Simulation summary

formula; symmetry; system; theory; maximum distance from H to its first-shell neighbors [angstrom]; relative volume change [%]
orthorhombic LaOH; Fddd; at 6 GPa; PBE; 2.338; -6.224